Al-Re compound Al6Re in Cmcm, Al-rich by 0.2 at.% by PBEsol + transition-state theory with r2SCAN vibrations (remark: the same calculation in r2SCAN missed its lab check on diffusion in compounds; a lower path may exist) -> activation energy for net-transport (not tracer) diffusion of Al along the b axis at 300 °C 1.78 eV, log10 D_Al (cm²/s) at 100 °C, ∥ b, net transport, not tracer -26.6, log10 D_Al (cm²/s) at 300 °C, ∥ b, net transport, not tracer -18.2, log10 D_Al (cm²/s) at 400 °C, ∥ b, net transport, not tracer -15.9